Computed values

tetragonal HfZrGe₂O₈ (I4̄, No. 82); HSE06@PBE; computed widest gap near the Fermi level 6.102 eV; computed gap between filled and empty levels 6.102 eV
manganite (HMnO₂), substitutional zinc impurity at the manganese site, dopant: Zn, 12.5%; PBE (remark: not the ground state); computed widest gap near the Fermi level 0.307 eV; computed gap between filled and empty levels 0.000 eV
rhombohedral Sb₂SSeTe (R3m, No. 160); LDA; computed widest gap near the Fermi level 0.425 eV; computed gap between filled and empty levels 0.425 eV
orthorhombic BaSnZr₂O₆ (Pmm2, No. 25), substitutional gold impurity at the tin site, substitution level 1/4; HSE06@PBE; computed widest gap near the Fermi level 2.218 eV; computed gap between filled and empty levels 0.996 eV; net spin moment of the cell 1 μB; largest spin moment on one atom 0.239 μB
orthorhombic ruthenium diselenide (RuSe₂) (Pnnm, No. 58), substitutional iodine impurity at the selenium site, dopant: I, 6.25%; HSE03; computed widest gap near the Fermi level 0.737 eV; computed gap between filled and empty levels 0.114 eV; net spin moment of the cell 0.999 μB; largest spin moment on one atom 0.292 μB; vs experiment: undoped RuSe2 (Pa-3): band gap 0.9 eV
triclinic Ge₁₁Si₃ (P1, No. 1), neutral interstitial germanium, supercell of 42 atoms; PBEsol; computed widest gap near the Fermi level 0.288 eV; computed gap between filled and empty levels 0.000 eV
hexagonal trilithium nitride (Li₃N) (P6/mmm, No. 191), (0001) biaxial strain, ε_∥ = +1%; LDA; computed widest gap near the Fermi level 1.119 eV; computed gap between filled and empty levels 1.119 eV; vs experiment: unstrained Li3N (P6/mmm): band gap 2.2 eV (300 K)
orthorhombic carborundum (SiC) (Cmc2₁, No. 36), substitutional indium impurity at the silicon site (site 2 of 2), 25% In-doped, under +2% (112̄0) epitaxial strain; HSE06 (remark: doubtful); computed widest gap near the Fermi level 0.588 eV; net spin moment of the cell 0.360 μB; largest spin moment on one atom 0.162 μB; vs experiment: undoped SiC (3C): band gap 2.3 eV (indirect; same value listed for 0 K and room temperature)